Simulation summary

orthorhombic Al2NiMg2Sc (space group Cmcm) / DFT-PBE / density 3.12 g/cm³ / energy above competing phases 61 meV/atom / cohesive energy 3.50 eV/atom / states at Fermi level 0.39 per eV per atom
tetragonal YLa2BC3 (space group P4/mmm) / DFT (r2SCAN) / density 5.64 g/cm³ / energy above competing phases 38 meV/atom / cohesive energy 6.27 eV/atom / states at Fermi level 0.13 per eV per atom
orthorhombic MnLi2O3 (space group Immm) / DFT (r2SCAN) / density 4.06 g/cm³ / energy above competing phases 66 meV/atom / cohesive energy 4.67 eV/atom [observed: MnLi2O3 (monoclinic, C2/m): density = 3.9 g/cm³]
cubic ScRb3F6 (space group Fm-3m) / DFT-PBE / density 3.32 g/cm³ / energy above competing phases 27 meV/atom / cohesive energy 4.60 eV/atom
monoclinic BeBO2F (space group Cc) / DFT-PBE / density 2.64 g/cm³ / cohesive energy 6.18 eV/atom
Th3Pt3Bi4 (space group R3m) / DFT (r2SCAN) / density 11.37 g/cm³ / energy above competing phases 256 meV/atom / cohesive energy 5.18 eV/atom
tetragonal Sm2Sb3Te (space group P4mm) / DFT (r2SCAN) / density 7.56 g/cm³ / states at Fermi level 0.488 per eV per atom
CaNiGe3 (space group I4mm) / DFT (r2SCAN) / density 5.83 g/cm³ / energy above competing phases 15 meV/atom / cohesive energy 4.12 eV/atom / states at Fermi level 0.31 per eV per atom
LiIrSn4 (space group I4/mcm) / DFT-PBE / density 8.70 g/cm³ / energy above competing phases -41 meV/atom / cohesive energy 3.90 eV/atom / states at Fermi level 0.24 per eV per atom
orthorhombic ZnSb (space group Pbca) / DFT (r2SCAN) / density 6.35 g/cm³ / energy above competing phases 1 meV/atom / cohesive energy 2.08 eV/atom [observed: density = 6.41 g/cm³]
tetragonal Rb3BF6 (space group P-421m) / DFT (r2SCAN) / density 3.32 g/cm³ / energy above competing phases 195 meV/atom / cohesive energy 4.28 eV/atom
SnSiO4 (space group I41/amd) / DFT-PBE / density 5.31 g/cm³ / energy above competing phases 173 meV/atom / cohesive energy 5.40 eV/atom
rhombohedral PtKF6 (space group R-3) / DFT-PBE / density 4.39 g/cm³ / energy above competing phases -58 meV/atom / cohesive energy 3.44 eV/atom / states at Fermi level 1.03 per eV per atom
monoclinic ThCs2F6 (space group C2/m) / DFT-PBEsol / density 5.35 g/cm³
tetragonal CuNaK2O2 (space group P42/mnm) / DFT-PBE / density 2.67 g/cm³ / cohesive energy 3.15 eV/atom
trigonal AlLiTe2 (space group P3m1) / r²SCAN+D3 / density 4.14 g/cm³
trigonal NbHg3F6 (space group P-31m) / r²SCAN+rVV10 / density 8.20 g/cm³ / energy above competing phases -26 meV/atom / cohesive energy 3.77 eV/atom / states at Fermi level 0.08 per eV per atom
orthorhombic OsReW2B2 (space group Fmm2) / DFT (r2SCAN) / density 17.99 g/cm³ / energy above competing phases 105 meV/atom / cohesive energy 7.51 eV/atom / states at Fermi level 0.40 per eV per atom
tetragonal ZnAgRbBr4 (space group I-4) / DFT (r2SCAN) / density 3.57 g/cm³ / cohesive energy 2.61 eV/atom
monoclinic WMnO4 (space group P2/c) / DFT-PBE / density 7.20 g/cm³ / energy above competing phases -28 meV/atom / cohesive energy 6.10 eV/atom [observed: density = 7.261 g/cm³ (monoclinic, X-ray)]
tetragonal Pt5FeMn4 (space group P4/mmm) / DFT (r2SCAN) / density 14.27 g/cm³ / energy above competing phases 8 meV/atom / cohesive energy 5.27 eV/atom / states at Fermi level 0.30 per eV per atom
K2Be3Se4 (space group Ibam) / DFT (r2SCAN) / density 3.57 g/cm³ / cohesive energy 3.70 eV/atom
tetragonal Al4Pt4Ni4Ca (space group I4/mmm) / DFT-PBE / density 10.22 g/cm³ / energy above competing phases 135 meV/atom / cohesive energy 5.01 eV/atom / states at Fermi level 0.49 per eV per atom
monoclinic NaB2F7 (space group C2) / DFT (r2SCAN) / density 2.15 g/cm³ / energy above competing phases 5 meV/atom / cohesive energy 5.06 eV/atom